When Be incorporated on the Al sublattice (BeAl) in AlAs (most stable configuration of each charge state) is calculated with r²SCAN (remark: not checked against measurements), the one third of the trace of the isotropic elastic dipole tensor, Tr(P)/3, in the -1 charge state with the Fermi energy at the valence-band edge (positive if the defect expands the lattice) is -5.0 eV.
When interstitial Au in 1T-HfS2 (space group P-3m1) is calculated with DD-RSH-CAM, the d_min(Au–S), q = +3 is 2.42 Å, the d_min(Au–S), q = +2 is 2.51 Å and the d_min(Au–S), q = +1 is 2.61 Å.
We ran r2SCAN on HSE06 geometries on Ge on Al's site next to a vacancy of N in wurtzite AlN (space group P63mc) (charge -3, spin 1/2, about Cs symmetry, nucleus: Al with 3 N at 1.90 to 1.93 Å and 1 Ge at 2.34 Å, 2.34 Å from the atom with the most spin, mean of 2 alike) and found that its ²⁷Al nuclear quadrupole coupling constant (NQCC) is -5.18 MHz and its atomic spin population (Voronoi partitioning) is 0.108 electrons.
We ran LDA on r2SCAN+rVV10 geometries on an unsupported (001) nanosheet comprising 2 cationic layers of orthorhombic Pca21-ZrO2 (polar axis [001], H2O-covered surfaces (2 H2O/27 Å² each)) (remark: not checked against measurements) and found that its polymorph energy of the bulk from which the slab was cut, measured from the monoclinic (P21/c) bulk is 40.1 meV per cation.
When the gas-phase ligand exchange Rh(hfac)(CO)2 + BH3 → RhH(CO)2 + BH2OC(CF3)(CHC(CF3)(O)) (hfac: hexafluoroacetylacetonate) is calculated with PW6B95-D3(BJ)//ωB97X-D3(BJ) (remark: not checked against measurements), the ΔH_rxn at 298 K is -2.9 kJ mol⁻¹.
When H incorporated on the As sublattice (HAs) in Ga7AlAs8 (space group F-43m) (ordered-alloy host, Wyckoff position 16e, coordinated by 4 Ga atoms (mean bond length 2.46 Å)) is calculated with r2SCAN with HSE06 band edges (remark: such peaks were too low in GaN), the free-to-bound emission peak (radiative electron capture, initial q = +2) is 0.47 eV.
When the F–vacancy complex (FO–VO) in ZrSiO4 (space group I4_1/amd) (most stable configuration of each charge state) is calculated with r²SCAN (remark: not checked against measurements), the (+3/+1) defect level above the top of the valence band is 2.41 eV, the pressure coefficient of the (+3/+1) transition level relative to the valence band maximum is -24 meV/GPa and the ∂(E_CBM − ε(+3/+1))/∂P is 52 meV/GPa.
We ran RPBE//rev-vdW-DF2 on SiH(CH3)3 adsorbed on the Ir(111) surface precovered with 7.8 × 10^14 Cl atoms/cm² (simulation cell of 1.03 nm² in the surface plane) (remark: the same calculation in rev-vdW-DF2 missed its lab check on clean surfaces; the search may have missed a lower arrangement of the layer) and found that its Ead (negative = bound) is 0.18 eV.
We ran r2SCAN on PBEsol geometries on randomly distributed substitutional Ar on Ru sites in Ru (space group P6_3/mmc) (defect-to-lattice-site ratio 3.1:100) and found that its approximate relative contribution of ruthenium to the PDOS at EF is 99 % and its approximate relative contribution of argon to the PDOS at EF is 1 %.
We ran PBEsol on the band of the antisymmetric deformation of GeH3 bonded to Si (4 modes per cell) at the reacting site after the step Ge2H6(g) → GeH3* + GeH3* (at two neighbouring top atoms (bare Si and bare Si)) on otherwise H-passivated (111) surface of Si (lateral cell size 1.2 nm²) (remark: the product may have lower forms) and found that its intensity-weighted average harmonic wavenumber is 838 cm⁻¹.
When substitutional F at the O site in amorphous Ga2O3 (in place of an O atom that was bonded to four Ga atoms at 1.86, 1.94, 2.05 and 2.08 Å) is calculated with HISS (remark: a learned potential made the glass; not checked against measurements; one site in one model; a lower form of another sort isn't counted), the Fermi level, counted upwards from the conduction band minimum, at which the ion takes two electrons and parts into a neutral O vacancy and a distant ion (charge +1) is -0.77 eV.
When HfO2:(Y,W) in the polar Pca2₁ phase, on 12.5% and 6.25% of cation sites respectively (zero external stress, single Hf26Y4W2O64 SQS cell, concerted ferroelectric switching via tetragonal geometry) is calculated with HSE06 on r2SCAN+rVV10 geometries (remark: not checked against measurements; probably an upper bound), the polarization reversal barrier is 27.1 meV per formula unit.
We ran r2SCAN with semicore states on a Ga atom (bonded to 4 O at 1.81 to 1.85 Å) in gallium zinc oxide (amorphous, 5 Ga per 1 Zn) (defect-free quenched configuration #5) (remark: such values missed their lab check; a learned potential made the glass) and found that its ⁷¹Ga quadrupolar coupling constant C_Q is 14.8 MHz.
We ran PBEsol on HSE06 geometries on Ni incorporated on the Si sublattice (NiSi) in beta-SiC (3C polytype, charge +1, spin 1/2, about C3v symmetry, nucleus: Ni with 4 C at 1.92 to 1.93 Å, part of the defect and with the most spin) and found that its atomic spin population (Voronoi partitioning) is 0.387 electrons.
We ran RPBE at r2SCAN's lattice on Al on Zn's site next to a vacancy of Zn in zinc-blende ZnS (space group F-43m) (charge -1, Cs symmetry, local vibrational mode: the 3rd highest of 5 found about its light atoms) (remark: the defect has a further local mode, which wasn't calculated) and found that its vibrational wavenumber in the harmonic approximation using a cell with 64 sites and a single k point is 414 cm⁻¹.
When the aqueous-phase reaction of Si(OH)3-OH with HF and H3O⁺ that breaks the Si–O bond (associative route in 1 M pre-associated etchant with 3 extra explicit solvent waters) is calculated with r2SCAN-D4/SMD//B3LYP-D4 (remark: this method missed its lab check), the ΔG of the product complex vs. separated reactants (25 °C) is -8.2 kJ mol⁻¹.
When a Ga atom (bonded to 5 O; 2.67 Å from the defect) at interstitial H (charge -1; as a hydroxyl; nearest metals In at 2.5 Å, Ga at 2.7 Å, In at 2.8 Å, In at 2.8 Å and In at 3.1 Å) in indium gallium oxide (amorphous, 3 In per 1 Ga) is calculated with r²SCAN (remark: such values missed their lab check; a learned potential made the glass; metals trap two of the electrons, and in HSE06 such forms are almost never as stable as charge +1), the ⁷¹Ga quadrupolar coupling constant C_Q is 22.6 MHz and the asymmetry ηQ of the quadrupole coupling tensor is 0.50.
We ran LAK ΔSCF on r2SCAN geometries on a Ga atom (with a share of the trapped electrons; neighbours O at 1.84 and 2.07 Å; nearest metal In at 2.75 Å; 0.8 Å from the defect) at an O vacancy with one H 2.7 Å away (charge -1; as H on metal; the missing O was bonded to 1 In and 2 Ga; the metals nearest to the vacant site are Ga at 0.8 Å, In at 2.3 Å, Ga at 2.8 Å, Ga at 3.2 Å and Ga at 3.5 Å) in indium gallium oxide (amorphous, 1 In per 2 Ga) (remark: not checked against measurements; a learned potential made the glass; metals trap two of the electrons, and in HSE06 such forms are almost never as stable as charge +1; without the cell's charged background, about 0.2 eV higher per unit of positive charge) and found that its Ga 2p BE shift vs. mean Ga BE of the defect-free film is -0.27 eV.
We ran r²SCAN on an O atom (bonded to 1 Ga and 3 Zn; 3.84 Å from the defect) at an O vacancy holding two H (charge 0; as two H on metals; the missing O was bonded to 4 Zn; nearest metals Zn at 1.8 Å, Zn at 2.1 Å, Zn at 2.4 Å, Zn at 2.8 Å and Ga at 3.4 Å) in amorphous phase of In-Ga-Zn-O with 1:3:6 cation stoichiometry (remark: not checked against measurements; a learned potential made the glass; with the core hole its sign may differ) and found that its initial-state O 1s core-level binding energy shift relative to the O average in the defect-free film is 0.45 eV and its ΔEB(O 1s, initial state) with respect to the same site in the defect-free cell is 0.05 eV.
When the Mg–S complex (MgHf–SO) in monoclinic HfO2 (space group P2_1/c) (O site (3 × Hf, 2.04–2.14 Å), q = +2) is calculated with r²SCAN, the O Bader charge (one atom, 2.0 Å from the defect center) is -1.26 e, the O Bader charge (one atom, 2.1 Å from the defect center) is -1.31 e, the O Bader charge (one atom, 2.3 Å from the defect center) is -1.37 e, the O Bader charge (one atom, 2.4 Å from the defect center) is -1.36 e, the average partial charge from Bader analysis of 2 oxygen atoms 2.7 Å away from the defect center is -1.39 e and the Hf Bader charge (one atom, 3.2 Å from the defect center) is 2.57 e.
We ran r²SCAN on Cd migration by the vacancy mechanism in NbC (space group Fm-3m) (on C's site, paired with a vacancy of C) (remark: not checked against measurements) and found that its binding energy of the solute–vacancy pair (positive values mean binding) is -0.01 eV.
When Bi diffusion by exchange with a vacancy in Os (space group P6_3/mmc) (Os-site substitutional–vacancy pair, vacancy also on the Os site) is calculated with r²SCAN (remark: not checked against measurements), the Em in the (001) plane is 3.56 eV, the upper bound on the migration barrier for three-dimensional diffusion is 3.69 eV, the E_saddle,max (solute hops) − E_min (solute–vacancy pair) is 0.90 eV and the binding energy of the solute–vacancy pair (positive values mean binding) is 1.31 eV.
We ran PBEsol on the band of the O-H stretch of OH bonded to Ga (one mode per cell) at the reacting site before the step O-H* + TiCl4 → O-TiCl3* + HCl on amorphous InGaZnO4 with 6.9 OH/nm² (lateral cell size 1.2 nm²) (remark: not checked against measurements; one small patch, and a learned potential made the glass) and found that its absolute IR intensity A per cell (E-field perpendicular to the surface) is 11 km/mol.
We ran r2SCAN+rVV10 on the ligand transfer Cl* + Si(CH3)3(NMe2) → NMe2* + SiCl(CH3)3, which hands NMe2 to a top Mg atom (originally bonded to 5 Cl) on (10-14)-oriented MgCl2 surface (lateral cell area of 1.56 nm²) and found that its N-Mg separation at the saddle point (bond formed in the reaction) is 2.02 Å, its Si-Cl separation at the saddle point (bond formed in the reaction) is 2.29 Å, its r(Si-N) at the TS, bond broken is 2.85 Å, its r‡(Cl-Mg), shorter of two cleaved bonds is 2.54 Å, its Cl-Mg interatomic distance at the saddle point, longer of two bonds the reaction breaks is 2.64 Å and its lower bound on the barrier's imaginary frequency along the reaction coordinate at the transition state is 94 cm⁻¹.
When gaseous SbCl3(thf) (name: trichloro(tetrahydrofuran)antimony) is calculated with ωB97X-D3(BJ), the vibrational zero-point energy is 3.356 eV.
When the aqueous cleavage of the Si-Sb bond of SiH2(OH)-SbH2 (a cluster model of antimony-doped silicon) by F⁻ with NH4⁺ (associative route in 1 M pre-associated etchant with 3 extra explicit solvent waters) is calculated with ωB97M-V/C-PCM//B3LYP-D4 (remark: this method missed its lab check; the change with temperature is unreliable; the vibrations don't confirm a saddle), the log10(k_Eyring/s⁻¹) per bond at 80 °C with 1 mol/L pre-associated etchant is 5.7.
When the 78 O atoms in amorphous Ga-Zn oxide (Ga:Zn = 1:5) (defect-free, quenched sample 5) is calculated with LAK on r2SCAN geometries (remark: such values missed their lab check; a learned potential made the glass), the mean absolute ¹⁷O quadrupolar coupling constant C_Q over all sites is 2.92 MHz, the average absolute ¹⁷O NQCC (C_Q) across the 22 sites bonded to 3 metal cations is 4.15 MHz and the average absolute ¹⁷O NQCC (C_Q) across the 54 sites bonded to 4 metal cations is 2.43 MHz.
We ran r2SCAN with semicore states on an In atom (bonded to 6 O at 2.05 to 2.38 Å) in indium zinc oxide (amorphous, 2 In per 1 Zn) (defect-free quenched configuration #3) (remark: such values missed their lab check, which had only other elements; a learned potential made the glass) and found that its QCC C_Q for In-115 is 208 MHz.
We ran HISS on a vacant N site with Cl introduced at the defect near the boundary between Si3N4 and (001)-oriented Si (0.1 angstroms inside the silicon from interface 1) (remark: one site in one model; one charge is only metastable; includes a wider rearrangement of the stack; the same calculation in HSE06 missed its lab check) and found that its thermodynamic charge-state transition energy (-1/-2) from the top of the silicon valence band is 1.90 eV.
When a free-standing 1.57 nm diameter [110] nanowire of TaP (space group I41md) (58 atoms per repeat, as Ta29P29) is calculated with r²SCAN (remark: partly reconstructed from the ideal cut; magnetic here, unlike the bulk, perhaps spuriously; another spin state competes), the highest atom-resolved magnetic moment is 0.57 μ_B, the lowest site magnetic moment (largest moment taken as positive) is -0.02 μ_B and the summed site magnetic moments Σm_i per 58-atom cell is 2.09 μ_B.
We ran rev-vdW-DF2 on the band of the bend of OH bonded to Hf and La (mixed with the bend of OH bonded to three La; one mode per cell) at the reacting site after the step O-HfCl3* + H2O → O-HfCl2(OH)* + HCl (earlier: HfCl4 binds at O-H and loses Cl as HCl) on hydroxylated hexagonal La2O3(0001), with 10.0 OH per nm² (1.2 nm² cell) (remark: not checked against measurements; one of several forms of this termination; the product may have lower forms; less sure, as it couples to atoms that were held) and found that its absolute IR intensity A per cell (E-field perpendicular to the surface) is 21 km/mol.
When intact adsorbed CoCp(CO)2 on hydroxylated α-Al2O3(0001) surface with 15.3 bridging OH groups per nm² (surface coverage 0.73 nm⁻²) is calculated with r2SCAN on r2SCAN+rVV10 geometries, the E_vac(with adsorbate) − E_vac(without adsorbate) is -0.20 eV.